Calculated properties

gaseous Cr(CO)4(PH3) (name: tetracarbonyl(phosphine)chromium) was studied in B2GP-PLYP-D3(BJ)//ωB97X-D3(BJ) (remark: not checked against measurements; spin-contaminated), where its anion vertical detachment energy equals 1.63 eV. gaseous BMe2(Me-amd) (name: (N,N'-dimethylacetamidinato)dimethylborane) was studied in PBE0-D3(BJ)//ωB97X-D3(BJ) (remark: not checked against measurements; the ion is at best metastable), where its anion vertical detachment energy equals 0.55 eV. Within CCSD(T)//ωB97X-D3(BJ), gaseous Ru(CO)(PMe3) (name: carbonyl(trimethylphosphine)ruthenium) (remark: not checked against measurements; spin-contaminated) is found to have an anion vertical detachment energy of 0.98 eV. Within B2GP-PLYP-D3(BJ)//ωB97X-D3(BJ), gaseous Ru(CO)2(tBu-dad) (name: dicarbonyl(1,4-di-tert-butyl-1,4-diazabutadiene)ruthenium) (remark: not checked against measurements) is found to have an anion vertical detachment energy of 2.26 eV.